Simulation summary

1. CuScHfSe4 (space group Imma): r²SCAN nearest neighbours (Cu–Se) 2.40 Å, nearest neighbours (Hf–Se) 2.66 Å, nearest neighbours (Sc–Se) 2.69 Å